First-principles data

amorphous InGaZnO4, Ga atom (bonded to 5 O; 3.86 Å from the defect) at an O vacancy (charge +2; the missing O was bonded to 1 In and 3 Zn; nearest metals Zn at 2.0 Å, In at 2.2 Å, Zn at 2.4 Å, Zn at 2.7 Å and Zn at 3.3 Å) by LAK on r²SCAN geometries (remark: such values missed their lab check; a learned potential made the glass; includes a lasting rearrangement of the glass) → quadrupole coupling C_Q of ⁷¹Ga 5.8 MHz
SiO₂(101) surface (α-cristobalite) bearing 4.9 OH/nm² as single silanols, reaction O-Sn(NMe2)3* → O-Sn(NMe2)(NMeCH2)* + HNMe2 (hydrogen transfer between ligands; following O-H* + Sn(NMe2)4 → O-Sn(NMe2)3* + HNMe2; the grafted Sn is bonded to one O of the surface), 1.63 nm² slab cell by RPBE//r²SCAN+rVV10 (remark: not checked against measurements; other bonds change too) → reaction energy (to the separated products) -0.65 eV, reaction energy (to the adsorbed products, before desorption) 0.23 eV, desorption energy of the gaseous product -0.88 eV